Simulation summary

crystal; symmetry; case; functional; remark; direction-averaged hole mass m_h (harmonic mean) [mₑ]
strontium zinc tungstate (Sr2ZnWO6); Fm-3m; -; GGA-PBEsol; doubtful; 0.685
high tridymite (silica); -; -0.8% biaxial strain in the (10-10) plane; GLLB-SC; doubtful; 1.713